Simulation summary

r2SCAN meta-GGA run on a-InGaZnO (In:Ga:Zn = 4:1:1), O atom (bonded to 1 In, 1 Ga and 1 Zn; to 2 In and 1 Ga without the defect; 4.00 Å from the defect) at an O vacancy with one H 3.6 Å away (charge -1; as H on metal; the missing O was bonded to 2 In, 1 Ga and 1 Zn; the metals nearest to the vacant site are Zn at 1.8 Å, In at 1.8 Å, Zn at 2.5 Å, In at 2.7 Å and In at 3.5 Å) (remark: such values missed their lab check; a learned potential made the glass; it may ionize in a larger cell; metals trap two of the electrons, and in HSE06 such forms are almost never as stable as charge +1) finished: ¹⁷O quadrupolar coupling constant C_Q = 4.93 MHz, η (EFG) = 0.53
HSE06 on r2SCAN geometries run on a-InGaZnO (In:Ga:Zn = 2:1:2), O atom (bonded to 2 In and 1 Zn; 2.76 Å from the defect) at an O vacancy with one H 2.1 Å away (charge -1; as H on metal; the missing O was bonded to 3 In and 1 Zn; the metals nearest to the vacant site are Zn at 1.7 Å, In at 1.7 Å, In at 2.1 Å, In at 2.6 Å and Zn at 3.6 Å) (remark: such values missed their lab check; a learned potential made the glass; it may ionize in a larger cell; metals trap two of the electrons, and in HSE06 such forms are almost never as stable as charge +1) finished: ¹⁷O quadrupolar coupling constant C_Q = 5.61 MHz
r2SCAN meta-GGA run on amorphous ternary oxide containing indium and zinc in a mole ratio of 1 to 2, O atom (bonded to 2 In and 3 Zn; 2.96 Å from the defect) at an O vacancy with one H 2.9 Å away (charge -1; as H on metal; the missing O was bonded to 1 In and 3 Zn; the metals nearest to the vacant site are Zn at 1.5 Å, Zn at 1.6 Å, Zn at 1.9 Å, In at 2.7 Å and In at 2.9 Å) (remark: such values missed their lab check; a learned potential made the glass; metals trap two of the electrons, and in HSE06 such forms are almost never as stable as charge +1) finished: ¹⁷O quadrupolar coupling constant C_Q = -1.34 MHz, η (EFG) = 0.85
LAK on r2SCAN geometries run on amorphous ternary oxide containing indium and zinc in a mole ratio of 5 to 1, O atom (neighbours In at 2.09 Å (which has 5 O), In at 2.10 Å (5 O), In at 2.27 Å (6 O), In at 2.34 Å (5 O); 2.43 Å from the defect) at an O vacancy holding one H (charge -1; as H on metal; the missing O was bonded to 4 In; nearest metals In at 2.0 Å, In at 2.2 Å, In at 2.3 Å, In at 2.4 Å and Zn at 3.3 Å) (remark: such values missed their lab check; a learned potential made the glass; it may ionize in a larger cell; metals trap two of the electrons, and in HSE06 such forms are almost never as stable as charge +1) finished: ¹⁷O quadrupolar coupling constant C_Q = 1.94 MHz, η (EFG) = 0.05